According to r²SCAN+rVV10, the clean Mo(110) surface after uptake of 4.8 Cl atoms/nm² (0.84 nm² cell) (remark: from a provisional projection) has a baseline mean ICOHP per surviving Mo–Mo back bond, prior to modification, surface Mo that goes on to bond 1 added Cl of -2.27 eV and a mean ICOHP per intact Mo–Mo back bond in the modified surface, surface Mo carrying 1 added Cl of -2.17 eV.